Calculated properties

4H-silicon carbide, Ge_Si–H_i complex, Si k-site, spin moment 0 μB at q = +1, 1 μB at q = 0, not the ground-state structure at q = +1 but a metastable one; HISS (remark: one charge is never the lowest (negative U); one vibration describes it poorly; from an extrapolated curve; such values missed their lab check); Huang–Rhys factor on the q = 0 potential energy surface, starting from the q = +1 structure: 21
Ru(cod)(CO)3 adsorbed on Ru(0001) precovered with 10.1 H per nm², 1.59 nm² cell, cod: 1,5-cyclooctadiene; optB88-vdW//rev-vdW-DF2 (remark: the same calculation in rev-vdW-DF2 missed its lab check on clean surfaces; a bond is so stretched that an adsorbate may be little more than its pieces; a ligand is bound by another atom than usual; the search may have missed a lower arrangement of the layer); E_ad (negative = bound): -3.25 eV; adsorption energy penalty vs. the clean surface (positive = weaker binding): 0.68 eV
gas-phase formation of Al(CH3O)2F and HF from Al(CH3O)F2 and CH3OH by protonolysis; collision-limit rate theory on PW6B95-D3(BJ)//ωB97X-D3(BJ) (remark: the same calculation in ωB97M-V missed its lab check on rates; no saddle was found, and the real rate may be far lower; the pair may be trapped as a complex); log10 k_∞ at 100 °C (upper limit, k_∞ in cm³ molecule⁻¹ s⁻¹): -16.6; log10 k_∞ at 200 °C (upper limit, k_∞ in cm³ molecule⁻¹ s⁻¹): -15.2; log10 k_∞ at 300 °C (upper limit, k_∞ in cm³ molecule⁻¹ s⁻¹): -14.3; log10 k_∞ at 400 °C (upper limit, k_∞ in cm³ molecule⁻¹ s⁻¹): -13.7
solid Al2(tmeda)(Me)6, molecular crystal, sp. gr. P21/c, Z(primitive) = 2; r2SCAN+rVV10//rev-vdW-DF2 (remark: the same calculation in rev-vdW-DF2 missed its lab check on differences between like compounds; melting and decomposition are ignored); log10 of the 100 °C saturation vapor pressure in Pa: -0.6; log10 of the 150 °C saturation vapor pressure in Pa: 1.6
HfB2 (hafnium diboride) (No. 191), H_i defect, at 1 bar H2, assuming no compound formation; r2SCAN+rVV10 on rescaled r2SCAN geometries (remark: not checked against measurements); log10 of the equilibrium concentration of dissolved H in atoms per host atom at 100 °C: -27.2; log10 of the equilibrium concentration of dissolved H in atoms per host atom at 400 °C: -16.7; log10 of the equilibrium concentration of dissolved H in atoms per host atom at 800 °C: -11.8
the reactant complex of the gas-phase ligand exchange TaH3Cp2 + AlH3 → TaH4Cp + AlH2Cp, singlet; ωB97X-D3(BJ); distance between the Al and C atoms that become bonded in the reaction: 3.18 Å; Mayer bond order of the Al–C bond formed in the reaction: 0.03
MoS2 (molybdenum disulphide), S primary knock-on atom (PKA), 2H, 3-fold Mo-coordinated PKA, 150 atoms, T = 0 K, r2SCAN+rVV10 lattice constants, PKA direction [0.8 -1 0.2 -0.14] at 60° to a bond, impact parameter 1.4 Å on the S atom 2.8 Å ahead, one run, E_PKA = 13.1 eV; r²SCAN (remark: not checked against measurements); max. PE over trajectory frames (perfect lattice taken as zero): 10.50 eV
interstitial-type O defect near the boundary of non-crystalline Al2O3 on non-crystalline In3GaZn2O8, 2.9 Å into amorphous Al2O3 from interface 2, bonded to 2 Al + 1 In at charge +2 and to 2 Al + 1 Zn at charge -2; HSE06 (remark: one site in one model; a metastable level; includes a wider rearrangement of the stack; not converged with the cell's size; its depth differs with its charge; this method missed its lab check; includes rebonding); ΔQ = (Σ m_i ΔR_i²)^½ between charge states -1 and -2: 21.5 amu^½ Å
Mo2N (dimolybdenum nitride) (No. 141), suspended 0.48 nm diameter [110]-oriented nanowire, longitudinal transport at 300 K, one 9-atom Mo6N3 unit per period; PBEsol + non-self-consistent spin-orbit coupling on rescaled r2SCAN geometries (remark: not checked against measurements; partly reconstructed from the ideal cut; functionals differ widely on its moments); ballistic conductance G_b: 1.01 G₀; ballistic Landauer conductance per cross-sectional area G/A: 0.442 ×10¹⁵ S/m²; specific ballistic conductance (G/A) divided by its bulk value: 0.481; σ/σ_bulk in the constant relaxation time approximation with τ = τ_bulk: 0.340
reaction 1/2 [RhCl(CO)2]2(g) + 1/10 Si2H6(g) → Rh(s) + 1/5 SiCl2(g) + 2 CO(g) + 3/5 HCl(g); r2SCAN+rVV10//rev-vdW-DF2 (remark: this method missed its lab check, putting depositions too far uphill); Δ_rG at 200 °C, p_i = 1 bar for every gas: 0.22 eV; Δ_rG at 300 °C, p_i = 1 bar for every gas: -0.08 eV; Δ_rG at 400 °C, p_i = 1 bar for every gas: -0.38 eV
bare (110)-oriented RuAl surface, ordered monolayer of the phosphonic acid C6H6F9O3P (R-PO(OH)2 → RPO3H* + ½ H2, R = 1H,1H,2H,2H-perfluorohexyl), surface density 2.66 molecules per nm², 1 in each cell; optB88-vdW on rev-vdW-DF2 geometries (remark: not checked against measurements; r2SCAN+rVV10's magnetism here may be an artefact; noisy by about 0.05 eV); bare-substrate work function: 4.91 eV
wurtzite ZnO with Cd on 8.33% of the cation sites, (0001) film at 0% biaxial strain, one quasi-random Zn44Cd4O48 cell; r2SCAN+rVV10; average AIM (Bader) charge of Zn: 1.29 e; average AIM (Bader) charge of Cd: 1.21 e; average AIM (Bader) charge of O: -1.28 e
gas-phase reaction SnCp2 → SnCp + Cp; ωB97M-V//PBE0-D3(BJ) (remark: not checked against measurements); ΔG (700 K, 1 bar): 136 kJ/mol
baddeleyite-type hafnia, substitutional vanadium impurity at the Hf site, spin-1/2 center with charge 0 and roughly C1 symmetry; r2SCAN on HSE06 geometries; sum of Hf atomic spin populations: 0.02 electrons; sum of O atomic spin populations: -0.04 electrons; sum of V atomic spin populations: 1.02 electrons
aqueous conversion of [In(C3H2O4)3]³⁻ (octahedral, singlet, ligand bound by 6 carboxyl O) to [In(C3H2O4)3(H2O)]³⁻ (octahedral, singlet, ligand bound by 5 carboxyl O), balanced by liquid water; ligand, in any protonation state: malonate; ωB97M-V/SMD//B3LYP-D4 with no outer waters (remark: not checked against measurements); standard ΔG at 25 °C: 30.9 kJ/mol
amorphous In2O3, O atom (bonded to 4 In; 2.72 Å from the defect) at an O vacancy (charge 0; the missing O was bonded to 4 In; nearest metals In at 1.8 Å, In at 1.9 Å, In at 2.2 Å, In at 2.9 Å and In at 3.5 Å); LAK on r2SCAN geometries (remark: such values missed their lab check; a learned potential made the glass; it may ionize in a larger cell); ¹⁷O C_Q: 2.64 MHz
gas-phase dissociation TeMe(NEt2) → TeMe + NEt2; B2GP-PLYP-D3(BJ)//ωB97X-D3(BJ) (remark: not checked against measurements); bond dissociation energy at 0 K: 1.69 eV
amorphous InGaZnO_x (In/Ga/Zn molar ratio 5/1/6), O atom (bonded to 2 In, 1 Ga and 1 Zn; 3.07 Å from the defect) at an O vacancy (charge 0; the missing O was bonded to 3 In; nearest metals In at 1.5 Å, In at 2.2 Å, In at 2.6 Å, In at 3.5 Å and Zn at 3.5 Å); r²SCAN (remark: such values missed their lab check; a learned potential made the glass; includes a lasting rearrangement of the glass); ¹⁷O C_Q: 4.02 MHz; η (EFG): 0.73
the aqueous cleavage of the Si-N bond of Si(OH)F2-NHSiH3 (a cluster model of silicon nitride) by HF2⁻ with NH4⁺, 3 further explicit waters, etchant at 1 mol/L, its parts already together, associative path; ωB97M-V/SMD//B3LYP-D4 (remark: this method missed its lab check; ωB97M-V's Si-N barriers are far below those from measured etch rates); ΔE‡_elec(gas) contribution to ΔG‡ (25 °C): -16.4 kJ/mol; implicit-solvent correction to the activation free energy at 25 °C: -24.9 kJ/mol; ZPE part of the Gibbs barrier (25 °C): 12.2 kJ/mol; thermal enthalpy contribution to ΔG‡ at 25 °C: -1.2 kJ/mol; entropic contribution (−TΔS‡) to the Gibbs free energy of activation at 25 °C: 57.1 kJ/mol
MoCp2Cl2 adsorbed on Mo(110) precovered with 1.7 (Cp) per nm², surface cell area 1.75 nm²; RPBE//rev-vdW-DF2 (remark: the same calculation in rev-vdW-DF2 missed its lab check on clean surfaces; an adsorbed state may be short-lived; it may split as it lands); adsorption energy penalty vs. the clean surface (positive = weaker binding): 0.82 eV
surface reaction AlCl3* → AlCl2* + Cl* on aluminum-terminated D023-ZrAl3(110); harmonic transition-state theory on r2SCAN+rVV10//rev-vdW-DF2 (remark: the same calculation in rev-vdW-DF2 missed its lab check on barriers); log10 of the rate constant of the forward reaction in s⁻¹ at 200 °C: 10.8; log10 of the rate constant of the forward reaction in s⁻¹ at 300 °C: 11.2; log10 of the rate constant of the forward reaction in s⁻¹ at 400 °C: 11.4; log10 of the site-normalized backward rate constant in s⁻¹ at unit coverages, 300 °C: 10.9; log10 γ at 300 °C, γ = reaction probability per gas-surface collision: 0.0
the gas-phase protolysis Ru(C2H5)Cp(CO)2 + CH3OH → Ru(CH3O)Cp(CO)2 + C2H6; r2SCAN-D4//ωB97X-D3(BJ) (remark: the same calculation in ωB97M-V missed its lab check on activation energies; part of the path wasn't followed, so the barrier may be higher); enthalpy of the singlet transition state for step 1 of 2 relative to the separated reactants at 298 K: 143.2 kJ/mol
pre-reactive complex for the protonolysis reaction Ta(CH3)3Cl2 + PH3 → Ta(CH3)3(PH2)Cl + HCl in the gas phase, total electron spin 0; PBE0-D3(BJ)//ωB97X-D3(BJ) (remark: not checked against measurements); ΔH(298 K) relative to separated reactants: -9.1 kJ/mol
hafnon (hafnium orthosilicate), N_O–Vac_O complex, charge +3, C1 symmetry, atom: the defect's N, with 1 O, 1 Si and 2 Hf as neighbours; r²SCAN; on-site force constant along the stiffest axis (all other atoms fixed): 25.8 eV/Å²; on-site force constant along the intermediate principal axis (all other atoms fixed): 17.2 eV/Å²; on-site force constant along the softest direction (all other atoms fixed): 11.0 eV/Å²
baddeleyite (zirconium dioxide), Se_O defect, charge -1, spin 1/2, on the O site with 3 Zr at a mean 2.09 Å, about C1 symmetry, nucleus: Zr with 6 O at 2.14 to 2.27 Å and 1 Se at 2.49 Å, with the most spin; PBEsol on HSE06 geometries (remark: hardly checked against measurements for such a metal; much of the isotropic part may be the PAW potential's error; the isotropic part is numerically unsure by about 3 MHz; the orbital term is left out, and may be large; the isotropic part lacks core polarization); ⁹¹Zr isotropic hyperfine coupling constant: 31.5 MHz
nitrided SiO2 on the polar faces of 4H-SiC, O vacancy (charge 0; 5.4 Å into the amorphous SiO2 from the interface at the C face (000-1) of 4H-SiC; nearest its centre are Si at 1.4 Å, Si at 1.4 Å and O at 2.2 Å) in a stack; PBEsol on HSE06 geometries (remark: atoms' shifts narrowly missed their lab check; one small model of the interface); initial-state shift in the 2p binding energy of one silicon atom caused by the defect centered 3.5 Å away: 0.01 eV; initial-state shift in the 2p binding energy of one silicon atom caused by the defect centered 3.7 Å away: 0.08 eV; initial-state shift in the 1s binding energy of one oxygen atom caused by the defect centered 3.8 Å away: 0.02 eV; initial-state shift in the 1s binding energy of one oxygen atom caused by the defect centered 3.9 Å away: -0.04 eV; initial-state shift in the 2p binding energy of one silicon atom caused by the defect centered 4.0 Å away: 0.06 eV; initial-state shift in the 1s binding energy of one oxygen atom caused by the defect centered 4.1 Å away: -0.07 eV
HfZrO4 (Pc), Al on Hf's site next to interstitial H, polar orthorhombic phase, Hf and Zr in alternate (001) planes, charge -1, spin 1/2, about C1 symmetry, nucleus: O with 2 Hf at 2.13 to 2.26 Å and 2 Zr at 2.15 to 2.21 Å, 2.21 Å from the atom with the most spin; HSE06 (remark: this charge is never the stable one); Fermi contact hyperfine coupling a_iso of ¹⁷O: -6.58 MHz; axial component of the ¹⁷O hyperfine tensor, (A∥ − A_iso)/2: -5.17 MHz; atomic spin population (Voronoi partitioning): 0.064 electrons; s-projected spin magnetization within the atom's PAW sphere: 0.001 electrons; PAW-sphere p spin population of the atom: 0.016 electrons
pyridine adsorbed on fluorinated α-Al2O3(1-102), with 8.2 terminal F and 8.2 bridging F per nm², not dissociated, surface concentration 0.82E14 cm-2; r2SCAN+rVV10 (remark: the surface is metastable, as it has a lower form; a bond of the surface opens); Bader net charge on the adsorbed molecule or its fragments: 0.10 e; adsorption-induced vacuum level shift: -2.79 eV
Ta3N5 with an amorphous structure, reaction Ta-N + NH3 → Ta-NH2 + H-N of one molecule with one Ta-N bond, one typical reaction site, bond length 2.04 Å, first shell of the attacked Ta: 6 N, of the leaving N: 4 Ta at 99°, 112° and 127° to the bond; r2SCAN on r2SCAN+rVV10 geometries (remark: not checked against measurements; a learned potential made the glass; other bonds change too; the search is unsure in glasses with a metal); relative energy ΔE of the reactant complex (free gas + empty glass = 0): -0.22 eV
VN (P-6m2), Ag on V's site, rich limits set by the pure elements or spontaneous vacancies, ignoring other compounds; RPBE on r2SCAN geometries (remark: not checked against measurements); dissolution energy of Ag from bulk Ag (V-rich): 6.58 eV; dissolution energy of Ag from bulk Ag (N-rich): 4.63 eV
amorphous In-Zn oxide (In:Zn = 1:2), O atom (bonded to 2 In and 2 Zn; 3.07 Å from the defect) at an O vacancy holding one H (charge -1; as H on metal; the missing O was bonded to 5 Zn; nearest metals Zn at 1.8 Å, Zn at 1.9 Å, Zn at 2.1 Å, Zn at 2.2 Å and Zn at 2.3 Å); LAK on r2SCAN geometries (remark: such values missed their lab check; a learned potential made the glass; it may ionize in a larger cell; metals trap two of the electrons, and in HSE06 such forms are almost never as stable as charge +1); ¹⁷O C_Q: -2.31 MHz
the aqueous oxidation of the Si-H bond of SiH(NH2)2-H (a cluster model of hydrogen-rich nitride or polysilazane) by peracetic acid, 3 further explicit waters, etchant at 1 mol/L, multistep oxidation; ωB97M-V/C-PCM//B3LYP-D4 (remark: this method missed its lab check; probably overstates the barrier, as another protonated group would leave first); overall free-energy barrier ΔG‡ (25 °C, largest climb from the reactants or any earlier minimum): 57.4 kJ/mol; log10 of the reaction rate per bond in 1/s from the Eyring equation at 25 °C with 1 M etchant: 2.7